Computed values

When Ca2 Cu1 Ga3 Ge4 in P-4m2 is calculated with r²SCAN, the EFG Vzz (Ca) is -0.40 ×10²¹ V/m², the electric field gradient asymmetry η at the calcium nucleus is 0.37, the magnitude of e²qQ/h at the Ca site is 0.394 MHz, the Ca NQR frequency ν_NQR (highest line) is 0.083 MHz, the EFG Vzz (Cu) is -1.58 ×10²¹ V/m² and the electric field gradient asymmetry η at the copper nucleus is 0.00.
We ran r2SCAN+rVV10 on Hg3 I3 P1 in Pm and found that its density-of-states mass of conduction electrons is 0.17 m_0, its effective density of states in the conduction band at 300 K is 1.7e+18 cm⁻³, its energy offset of the second conduction band from the first is 0.80 eV, its hole mass is 1.4 m_0, its hole DOS effective mass is 2.2 m_0 and its hole effective density of states (Nv) at 300 K is 8e+19 cm⁻³.
We ran r²SCAN on hexagonal Nd(OH)3 and found that its stiffness matrix element C11 is 105 GPa, its stiffness matrix element C12 is 43.0 GPa, its stiffness matrix element C13 is 52.7 GPa, its stiffness matrix element C33 is 161 GPa and its stiffness matrix element C44 is 17.8 GPa.
We ran r²SCAN on MgMn5S8 in I-4m2 and found that its orbital-resolved DOS at EF for Mn 3d (eV⁻¹ per Mn atom) is 0.34 and its orbital-resolved DOS at EF for S 3p (eV⁻¹ per S atom) is 0.31.